DFT results

With r²SCAN+rVV10//rev-vdW-DF2, we obtain for the reaction Mo((CH3)3CN)2(N(CH3)2)2(g) + 14 N2H4(g) → Mo(s) + HN(CH3)2(g) + CH3NCH2(g) + 8 HCN(g) + 22 NH3(g) (remark: this method missed its lab check, putting depositions too far uphill) an electronic reaction energy of -6.40 eV, a reaction free energy with each gas at 1 bar (200 °C) of -20.40 eV, a reaction free energy with each gas at 1 bar (300 °C) of -22.99 eV and a reaction free energy with each gas at 1 bar (400 °C) of -25.57 eV.
Calculations on the deposition reaction Ni(PF3)4 + 2 SiHCl3 + 2 H2 → NiSi2 + 4 PF3 + 6 HCl (solid NiSi2, all other species gaseous) with optB88-vdW//rev-vdW-DF2 (remark: this method missed its lab check, putting depositions too far uphill) yield an electronic reaction energy of 5.77 eV, a reaction free energy with each gas at 1 bar (200 °C) of 1.93 eV, a reaction free energy with each gas at 1 bar (300 °C) of 1.19 eV and a reaction free energy with each gas at 1 bar (400 °C) of 0.46 eV.
Calculations on the reaction 9 Cu(dmap)2(g) + 22 [Al(CH3)2Cl]2(g) → Cu9Al4(s) + 18 Al(dmap)(CH3)2(g) + 22 Al(CH3)Cl2(g) + 30 CH3(g) (dmap: 1-dimethylamino-2-propoxide) with r²SCAN+rVV10//rev-vdW-DF2 (remark: this method missed its lab check, putting depositions too far uphill) yield an electronic reaction energy of 37.43 eV, a reaction free energy with each gas at 1 bar (200 °C) of 5.51 eV, a reaction free energy with each gas at 1 bar (300 °C) of -0.34 eV and a reaction free energy with each gas at 1 bar (400 °C) of -6.14 eV.
Calculations on the reaction 2 Ni(acac)2(g) + SiCl4(g) + 4 H2(g) → Ni2Si(s) + 4 CH3C(O)CHCCH2(g) + 4 HCl(g) + 4 H2O(g) (acac: acetylacetonate) with rev-vdW-DF2 (remark: this method missed its lab check, putting depositions too far uphill) yield an electronic reaction energy of 8.13 eV, a reaction free energy with each gas at 1 bar (200 °C) of 3.14 eV, a reaction free energy with each gas at 1 bar (300 °C) of 2.13 eV and a reaction free energy with each gas at 1 bar (400 °C) of 1.14 eV.
With RPBE//rev-vdW-DF2, we obtain for the reaction Ru(acac)2(CO)2(g) + 6 HCOOH(g) → Ru(s) + 18 CO(g) + 13 H2(g) (acac: acetylacetonate) (remark: this method missed its lab check, putting depositions too far uphill) an electronic reaction energy of 19.65 eV, a reaction free energy with each gas at 1 bar (200 °C) of -0.09 eV, a reaction free energy with each gas at 1 bar (300 °C) of -3.44 eV and a reaction free energy with each gas at 1 bar (400 °C) of -6.81 eV.
With r²SCAN+rVV10//rev-vdW-DF2, we obtain for the reaction 11/3 TiSi2(s) + Ti(C6H6)2(g) → 22/3 SiC(s) + 14/3 TiC(s) + 6 H2(g) (remark: this method missed its lab check, putting depositions too far uphill) an electronic reaction energy of -8.46 eV, a reaction free energy with each gas at 1 bar (200 °C) of -11.94 eV, a reaction free energy with each gas at 1 bar (300 °C) of -12.38 eV and a reaction free energy with each gas at 1 bar (400 °C) of -12.83 eV.
With RPBE//rev-vdW-DF2, we obtain for the reaction 5 Al(N(CH3)2)3(g) + Ti(N(CH3)2)2Cl2(g) → Al3Ti(s) + 2 AlCl(g) + 17 CH3NCH2(g) + 17/2 H2(g) (remark: this method missed its lab check, putting depositions too far uphill) an electronic reaction energy of 22.21 eV, a reaction free energy with each gas at 1 bar (200 °C) of 3.83 eV, a reaction free energy with each gas at 1 bar (300 °C) of 0.64 eV and a reaction free energy with each gas at 1 bar (400 °C) of -2.56 eV.
Calculations on the reaction Co(CH2CHCH2)(CO)3(g) → Co(s) + 1/2 C2H4(g) + C2H2(g) + 3 CO(g) + 1/2 H2(g) with RPBE//rev-vdW-DF2 (remark: this method missed its lab check, putting depositions too far uphill) yield an electronic reaction energy of 4.28 eV, a reaction free energy with each gas at 1 bar (200 °C) of 1.16 eV, a reaction free energy with each gas at 1 bar (300 °C) of 0.59 eV and a reaction free energy with each gas at 1 bar (400 °C) of 0.02 eV.
With r²SCAN+rVV10//rev-vdW-DF2, we obtain for the reaction 4 PtSi(s) + PtF6(g) → 5/2 Pt2Si(s) + 3/2 SiF4(g) (remark: this method missed its lab check, putting depositions too far uphill) an electronic reaction energy of -16.97 eV, a reaction free energy with each gas at 1 bar (200 °C) of -17.10 eV, a reaction free energy with each gas at 1 bar (300 °C) of -17.14 eV and a reaction free energy with each gas at 1 bar (400 °C) of -17.17 eV.
With optB88-vdW//rev-vdW-DF2, we obtain for the reaction 1/2 Co2(CO)8(g) + Si2H6(g) → CoSi2(s) + 4 CO(g) + 3 H2(g) (remark: this method missed its lab check, putting depositions too far uphill) an electronic reaction energy of 1.53 eV, a reaction free energy with each gas at 1 bar (200 °C) of -2.10 eV, a reaction free energy with each gas at 1 bar (300 °C) of -2.78 eV and a reaction free energy with each gas at 1 bar (400 °C) of -3.46 eV.
With r²SCAN+rVV10//rev-vdW-DF2, we obtain for the reaction Al(CH3CH(CH2)CH3)3(g) + RuCp2(g) → RuAl(s) + 2 CpH(g) + 3 CH3C(CH2)CH3(g) + 1/2 H2(g) (remark: this method missed its lab check, putting depositions too far uphill) an electronic reaction energy of 1.10 eV, a reaction free energy with each gas at 1 bar (200 °C) of -1.94 eV, a reaction free energy with each gas at 1 bar (300 °C) of -2.51 eV and a reaction free energy with each gas at 1 bar (400 °C) of -3.08 eV.
Calculations on the reaction 3 RhCl(PF3)2(g) + 11/2 SiH3N(CH3)2(g) → Rh3Si4(s) + 6 PF3(g) + 11/2 CH3NCH2(g) + 3/2 SiCl2(g) + 11 H2(g) with rev-vdW-DF2 (remark: this method missed its lab check, putting depositions too far uphill) yield an electronic reaction energy of 1.88 eV, a reaction free energy with each gas at 1 bar (200 °C) of -9.28 eV, a reaction free energy with each gas at 1 bar (300 °C) of -11.25 eV and a reaction free energy with each gas at 1 bar (400 °C) of -13.22 eV.